DFT results

harmonic transition-state theory on rev-vdW-DF2 predicts that *CCCHO + *O → *CCCO + *OH on Rh(211) (remark: this method missed its lab check on barriers) has a log10 of the forward rate constant in s⁻¹ at 200 °C, per site at unit coverages of 1.6, a log10 of the forward rate constant in s⁻¹ at 300 °C, per site at unit coverages of 3.6, a log10 of the forward rate constant in s⁻¹ at 400 °C, per site at unit coverages of 5.0 and a 300 °C reverse rate constant per site at unit coverages, log10(k/s⁻¹) of -1.5.
harmonic transition-state theory on RPBE//rev-vdW-DF2 predicts that the reaction Ru(C2H5)Cp(CO)2* → Ru(CH3CH)Cp(CO)2* + H* on Ru(10-15) has a log10(k_1/s⁻¹), forward step, T = 200 °C of 11.1, a log10(k_1/s⁻¹), forward step, T = 300 °C of 11.5, a log10(k_1/s⁻¹), forward step, T = 400 °C of 11.8, a 300 °C reverse rate constant per site at unit coverages, log10(k/s⁻¹) of 5.2 and a log10 of the reaction probability per gas-surface collision at 300 °C of -1.5.
harmonic transition-state theory on rev-vdW-DF2 predicts that the reaction cyclo[C(CCH)CCHCHCH]* → cyclo[C(CCH)CCCHCH]* + H* on Ir(211) (remark: this method missed its lab check on barriers) has a log10(k_1/s⁻¹), forward step, T = 200 °C of 1.8, a log10(k_1/s⁻¹), forward step, T = 300 °C of 4.0, a log10(k_1/s⁻¹), forward step, T = 400 °C of 5.5 and a 300 °C reverse rate constant per site at unit coverages, log10(k/s⁻¹) of 6.0.
harmonic transition-state theory on r²SCAN+rVV10//rev-vdW-DF2 gives the reaction Si2H6* → SiH3SiH2* + H* on Mo(110) precovered with 5.3 Cl per nm² (1.12 nm² cell) (remark: the same calculation in rev-vdW-DF2 missed its lab check on clean surfaces' barriers; an adsorbate has partly split; it may split as it lands) a log10(k_1/s⁻¹), forward step, T = 200 °C of 13.0, a log10(k_1/s⁻¹), forward step, T = 300 °C of 13.0 and a log10(k_1/s⁻¹), forward step, T = 400 °C of 13.1.